DFT results

Calculations on F at the Σ11 (332)[1-10] symmetric tilt grain boundary of fcc Cu (1.20 nm² per solute atom) with RPBE (remark: the same calculation in r2SCAN missed its lab check) yield an E<sub>seg</sub>,min (from a bulk Cu substitutional site, negative if bound) of -0.71 eV.